Simulation summary

the gas-phase reaction Cr(iPr-amd)3 → Cr(iPr-amd)2 + iPr-amd, iPr-amd: N,N'-diisopropylacetamidinato; r2SCAN-D4//PBE0-D3(BJ) (remark: not checked against measurements); BDE_298 309.1 kJ/mol
the gas-phase reaction PCl2(SH) → PCl2 + SH; ωB97M-V//PBE0-D3(BJ) (remark: not checked against measurements); BDE_298 262.1 kJ/mol; ΔG (298 K, 1 bar) 219 kJ/mol; ΔG (500 K, 1 bar) 190 kJ/mol; ΔG (700 K, 1 bar) 161 kJ/mol
gas-phase reaction BMe(NMe2)2 → BMe(NMe2) + NMe2; r2SCAN-D4//PBE0-D3(BJ) (remark: not checked against measurements); BDE_298 414.8 kJ/mol
gas-phase reaction SnF2Cl2 → SnFCl2 + F; r2SCAN-D4//PBE0-D3(BJ); BDE_298 443.1 kJ/mol
gas-phase reaction TaCl4(NEtMe) → TaCl3(NEtMe) + Cl; ωB97M-V//PBE0-D3(BJ); BDE_298 358.4 kJ/mol; ΔG (298 K, 1 bar) 319 kJ/mol; ΔG (500 K, 1 bar) 292 kJ/mol; ΔG (700 K, 1 bar) 265 kJ/mol
gas-phase reaction Rh(acac)(cod) → Rh(acac) + cod, acac: acetylacetonato, cod: 1,5-cyclooctadiene; CCSD(T)//PBE0-D3(BJ) (remark: not checked against measurements; a ground state's spin is unsure); BDE_298 398.3 kJ/mol
gas-phase reaction NbO(OH)3 → NbO(OH)2 + OH; ωB97M-V//PBE0-D3(BJ) (remark: not checked against measurements); BDE_298 495.6 kJ/mol; ΔG (298 K, 1 bar) 445 kJ/mol; ΔG (500 K, 1 bar) 411 kJ/mol; ΔG (700 K, 1 bar) 378 kJ/mol
the gas-phase reaction Zr(OMe)4(OH2) → Zr(OMe)4 + H2O; r2SCAN-D4//PBE0-D3(BJ) (remark: not checked against measurements); BDE_298 43.6 kJ/mol
gas-phase reaction SiCl3(NHtBu) → SiCl3 + NHtBu; ωB97M(2)//PBE0-D3(BJ) (remark: not checked against measurements); BDE_298 445.1 kJ/mol
the gas-phase reaction Sn(tBu)(NMe2)3 → Sn(tBu)(NMe2)2 + NMe2; r2SCAN-D4//PBE0-D3(BJ) (remark: not checked against measurements); BDE_298 195.6 kJ/mol
gas-phase reaction TaCl5(NH3) → TaCl5 + NH3; ωB97M-V//PBE0-D3(BJ) (remark: not checked against measurements); BDE_298 117.2 kJ/mol; ΔG (298 K, 1 bar) 72 kJ/mol; ΔG (500 K, 1 bar) 42 kJ/mol; ΔG (700 K, 1 bar) 12 kJ/mol
the gas-phase reaction IrCp(CO)(OH2) → IrCp(OH2) + CO; r2SCAN-D4//PBE0-D3(BJ) (remark: not checked against measurements); BDE_298 301.1 kJ/mol
gas-phase reaction Hf(NMe2)4(SMe2) → Hf(NMe2)4 + Me2S; r2SCAN-D4//PBE0-D3(BJ) (remark: not checked against measurements); BDE_298 36.7 kJ/mol
gas-phase reaction SbCl3(thf) → SbCl3 + THF, thf: tetrahydrofuran; ωB97M-V//PBE0-D3(BJ) (remark: not checked against measurements; a ligand is only loosely held); BDE_298 42.8 kJ/mol; ΔG (298 K, 1 bar) -3 kJ/mol; ΔG (500 K, 1 bar) -37 kJ/mol; ΔG (700 K, 1 bar) -71 kJ/mol
gas-phase reaction SiMe3(NMe2) → SiMe2(NMe2) + Me; CCSD(T)//PBE0-D3(BJ); BDE_298 375.5 kJ/mol
gas-phase reaction Si(SiMe3)(NMe2)3 → Si(NMe2)3 + SiMe3; ωB97M(2)//PBE0-D3(BJ); BDE_298 331.1 kJ/mol
gas-phase reaction RhCp(chd) → RhCp + chd, chd: 1,3-cyclohexadiene; ωB97M-V//PBE0-D3(BJ) (remark: not checked against measurements; unsure, as CCSD(T) disagrees); BDE_298 305.9 kJ/mol; ΔG (298 K, 1 bar) 248 kJ/mol; ΔG (500 K, 1 bar) 207 kJ/mol; ΔG (700 K, 1 bar) 167 kJ/mol
the gas-phase reaction Ru(iPr-amd)3 → Ru(iPr-amd)2 + iPr-amd, iPr-amd: N,N'-diisopropylacetamidinato; PBE0-D3(BJ) (remark: not checked against measurements); BDE_298 289.8 kJ/mol; entropy of reaction at 298 K and 1 bar 253 J/(mol K)
gas-phase reaction SiMe3F → SiMe3 + F; CCSD(T)//PBE0-D3(BJ); BDE_298 666.7 kJ/mol
gas-phase reaction Fe(CO)4(PH3) → Fe(CO)3(PH3) + CO; r2SCAN-D4//PBE0-D3(BJ) (remark: this method missed its lab check; a ground state's spin is unsure); BDE_298 185.1 kJ/mol
gas-phase reaction SbBr3 → SbBr2 + Br; r2SCAN-D4//PBE0-D3(BJ); BDE_298 271.1 kJ/mol
gas-phase reaction SiMe3(NCO) → SiMe3 + NCO; ωB97M(2)//PBE0-D3(BJ) (remark: not checked against measurements); BDE_298 527.0 kJ/mol
gas-phase reaction Sc(iBu)Cl2 → ScCl2 + iBu; ωB97M-V//PBE0-D3(BJ) (remark: not checked against measurements); BDE_298 283.4 kJ/mol; ΔG (298 K, 1 bar) 228 kJ/mol; ΔG (500 K, 1 bar) 189 kJ/mol; ΔG (700 K, 1 bar) 149 kJ/mol
the gas-phase reaction Mg(NMe2)2 → Mg(NMe2) + NMe2; ωB97M-V//PBE0-D3(BJ) (remark: not checked against measurements); BDE_298 283.8 kJ/mol; ΔG (298 K, 1 bar) 230 kJ/mol; ΔG (500 K, 1 bar) 192 kJ/mol; ΔG (700 K, 1 bar) 155 kJ/mol
the gas-phase reaction Cu(nacnac)(CNMe) → Cu(nacnac) + CNMe, CNMe: methyl isocyanide, nacnac: N,N'-dimethyl-2,4-pentanediiminato; PBE0-D3(BJ) (remark: this method missed its lab check); BDE_298 148.3 kJ/mol; entropy of reaction at 298 K and 1 bar 134 J/(mol K)
gas-phase reaction VCl3Br → VCl3 + Br; r2SCAN-D4//PBE0-D3(BJ); BDE_298 274.4 kJ/mol
gas-phase reaction ZnH(NMe2) → ZnH + NMe2; ωB97M-V//PBE0-D3(BJ) (remark: not checked against measurements); BDE_298 289.9 kJ/mol; ΔG (298 K, 1 bar) 242 kJ/mol; ΔG (500 K, 1 bar) 210 kJ/mol; ΔG (700 K, 1 bar) 178 kJ/mol
gas-phase reaction MoF5(OiPr) → MoF5 + OiPr; ωB97M(2)//PBE0-D3(BJ) (remark: not checked against measurements); BDE_298 289.8 kJ/mol
the gas-phase reaction Zr(NMe2)2 → Zr(NMe2) + NMe2; ωB97M-V//PBE0-D3(BJ) (remark: not checked against measurements; spin-contaminated; a ground state's spin is unsure); BDE_298 368.1 kJ/mol; ΔG (298 K, 1 bar) 313 kJ/mol; ΔG (500 K, 1 bar) 274 kJ/mol; ΔG (700 K, 1 bar) 236 kJ/mol
gas-phase reaction Si(NMe2)2 → Si(NMe2) + NMe2; ωB97M-V//PBE0-D3(BJ) (remark: not checked against measurements); BDE_298 352.9 kJ/mol; ΔG (298 K, 1 bar) 297 kJ/mol; ΔG (500 K, 1 bar) 258 kJ/mol; ΔG (700 K, 1 bar) 221 kJ/mol
the gas-phase reaction CuCl2 → CuCl + Cl; ωB97M(2)//PBE0-D3(BJ); BDE_298 236.5 kJ/mol
gas-phase reaction Zr(OMe)4(C2H4) → Zr(OMe)4 + C2H4; ωB97M(2)//PBE0-D3(BJ) (remark: not checked against measurements; a ligand is only loosely held); BDE_298 9.7 kJ/mol